Computed values

C6H7BrClN (space group Pca2_1, no. 29)
functional: r2SCAN+rVV10
distance between the nearest hydrogen and nitrogen atoms: 1.04 Å
distance between the nearest carbon and hydrogen atoms: 1.08 Å
nearest-neighbour C–C distance: 1.38 Å
distance between the nearest carbon and chlorine atoms: 1.74 Å
distance between the nearest hydrogen and bromine atoms: 2.25 Å

BiMgO3 (space group R-3, no. 148)
functional: r2SCAN
distance between the nearest magnesium and oxygen atoms: 2.03 Å
distance between the nearest bismuth and oxygen atoms: 2.12 Å

AcFeN3 (space group C2/m)
functional: r2SCAN
nearest-neighbour N–N distance: 1.20 Å
distance between the nearest iron and nitrogen atoms: 1.70 Å
distance between the nearest actinium and nitrogen atoms: 2.63 Å

Cu4Zr7S16 (space group R3m)
functional: r2SCAN
distance between the nearest copper and sulfur atoms: 2.27 Å
distance between the nearest zirconium and sulfur atoms: 2.50 Å

SrPt5Sb2 (space group Immm, no. 71)
functional: r2SCAN
distance between the nearest platinum and antimony atoms: 2.57 Å
distance between the nearest strontium and platinum atoms: 3.36 Å

Fe4PdPt5 (space group P4/mmm, no. 123)
functional: r2SCAN
distance between the nearest iron and platinum atoms: 2.64 Å
nearest-neighbour Pd–Pd distance: 2.74 Å

NaZn13 (space group Fm-3c, no. 226)
functional: r2SCAN
nearest-neighbour Zn–Zn distance: 2.53 Å
distance between the nearest sodium and zinc atoms: 3.51 Å

Hf2ON2 (space group P1, no. 1)
functional: r2SCAN
distance between the nearest hafnium and nitrogen atoms: 2.05 Å
distance between the nearest hafnium and oxygen atoms: 2.11 Å

La2Rh2Ir5 (space group R-3m, no. 166)
functional: r2SCAN
distance between the nearest rhodium and iridium atoms: 2.62 Å
nearest-neighbour Ir–Ir distance: 2.66 Å
distance between the nearest lanthanum and iridium atoms: 3.08 Å
distance between the nearest lanthanum and rhodium atoms: 3.09 Å

C13H14Cl2N2O2RuS (space group P-1, no. 2)
functional: r2SCAN+rVV10
distance between the nearest ruthenium and chlorine atoms: 2.39 Å

K2MnPO3F4 (space group P2_1/c, no. 14)
functional: r2SCAN+U
distance between the nearest phosphorus and oxygen atoms: 1.48 Å
distance between the nearest phosphorus and fluorine atoms: 1.59 Å
distance between the nearest manganese and fluorine atoms: 1.84 Å
distance between the nearest potassium and fluorine atoms: 2.63 Å

RbHgPuTe3 (space group P21/m)
functional: r2SCAN+rVV10
distance between the nearest mercury and tellurium atoms: 2.78 Å
distance between the nearest plutonium and tellurium atoms: 3.12 Å
distance between the nearest rubidium and tellurium atoms: 3.60 Å

HfAg2Zn (space group Fm-3m, no. 225)
functional: r2SCAN
distance between the nearest silver and zinc atoms: 2.82 Å
distance between the nearest hafnium and silver atoms: 2.82 Å

C4H12F6N2Si (space group C2/c, no. 15)
functional: r2SCAN+rVV10
distance between the nearest nitrogen and hydrogen atoms: 1.03 Å
distance between the nearest hydrogen and carbon atoms: 1.09 Å
distance between the nearest silicon and fluorine atoms: 1.69 Å

ZrMnSb2 (space group C2/m, no. 12)
functional: r2SCAN
distance between the nearest manganese and antimony atoms: 2.67 Å
distance between the nearest zirconium and antimony atoms: 3.01 Å

BaPd5Si2 (space group Immm, no. 71)
functional: r2SCAN
distance between the nearest palladium and silicon atoms: 2.38 Å
distance between the nearest barium and palladium atoms: 3.38 Å

NaCe2N3 (space group Immm, no. 71)
functional: r2SCAN
distance between the nearest cerium and nitrogen atoms: 2.32 Å
distance between the nearest sodium and nitrogen atoms: 2.38 Å

LaAu5Al2 (space group Immm, no. 71)
functional: r2SCAN
distance between the nearest gold and aluminum atoms: 2.48 Å
distance between the nearest lanthanum and gold atoms: 3.34 Å

ScPd2Cu3 (space group C2/c, no. 15)
functional: r2SCAN
nearest-neighbour Cu–Cu distance: 2.40 Å
distance between the nearest palladium and copper atoms: 2.63 Å
distance between the nearest scandium and palladium atoms: 2.66 Å

Mn2FeRuN4 (space group P1, no. 1)
functional: r2SCAN
distance between the nearest iron and nitrogen atoms: 1.89 Å
distance between the nearest manganese and nitrogen atoms: 1.91 Å
distance between the nearest ruthenium and nitrogen atoms: 1.91 Å

Y3Rh8In (space group R3m)
functional: r2SCAN
nearest-neighbour Rh–Rh distance: 2.62 Å
distance between the nearest yttrium and rhodium atoms: 3.01 Å
distance between the nearest rhodium and indium atoms: 3.04 Å

Ba3Zn3Bi (space group P63/m)
functional: r2SCAN
nearest-neighbour Zn–Zn distance: 2.63 Å
distance between the nearest barium and zinc atoms: 3.43 Å
distance between the nearest barium and bismuth atoms: 3.58 Å

CaAu6Ga3 (space group P1, no. 1)
functional: r2SCAN
distance between the nearest gold and gallium atoms: 2.48 Å
distance between the nearest calcium and gold atoms: 3.07 Å

K3IrO5 (space group P3_121, no. 152)
functional: r2SCAN
distance between the nearest iridium and oxygen atoms: 1.80 Å
distance between the nearest potassium and oxygen atoms: 2.60 Å

MnIrPd6 (space group Fm-3m, no. 225)
functional: r2SCAN
distance between the nearest iridium and palladium atoms: 2.75 Å
distance between the nearest manganese and palladium atoms: 2.75 Å

Sr2Au3Zn5 (space group Ibam, no. 72)
functional: r2SCAN
nearest-neighbour Zn–Zn distance: 2.58 Å
distance between the nearest gold and zinc atoms: 2.59 Å
distance between the nearest strontium and gold atoms: 3.27 Å

La4Sn2P (space group C2/m, no. 12)
functional: r2SCAN
distance between the nearest lanthanum and phosphorus atoms: 2.93 Å
nearest-neighbour Sn–Sn distance: 2.97 Å

KTc(PO4)2 (space group R-3, no. 148)
functional: r2SCAN
distance between the nearest phosphorus and oxygen atoms: 1.48 Å
distance between the nearest technetium and oxygen atoms: 1.94 Å
distance between the nearest potassium and oxygen atoms: 2.94 Å

K2AgAlAs2 (space group Ibam)
functional: r2SCAN+rVV10
distance between the nearest aluminum and arsenic atoms: 2.52 Å
distance between the nearest silver and arsenic atoms: 2.80 Å
distance between the nearest potassium and arsenic atoms: 3.29 Å

La2Co2Ga2C (space group C2/m)
functional: r2SCAN
distance between the nearest cobalt and carbon atoms: 1.76 Å
distance between the nearest cobalt and gallium atoms: 2.39 Å
distance between the nearest lanthanum and carbon atoms: 2.76 Å

Ba4ZnO (space group Cmcm)
functional: r2SCAN
distance between the nearest barium and oxygen atoms: 2.50 Å
distance between the nearest barium and zinc atoms: 3.48 Å

CaMn3(CO3)4 (space group R32)
functional: r2SCAN+U
distance between the nearest carbon and oxygen atoms: 1.28 Å
distance between the nearest manganese and oxygen atoms: 2.14 Å
distance between the nearest calcium and oxygen atoms: 2.42 Å